Simulation summary

compound  case  functional  remark  transition level above valence band of amorphous InGaZnO4 (+2/+1) [eV]
missing O atom with S added, near the boundary of amorphous SiO2 on amorphous InGaZnO4  6.4 Å into the amorphous InGaZnO4 from interface 1  r2SCAN meta-GGA  one site in one model; one charge is only metastable; the glass itself may hold the carrier; includes a wider rearrangement of the stack; the same calculation in HSE06 missed its lab check  1.78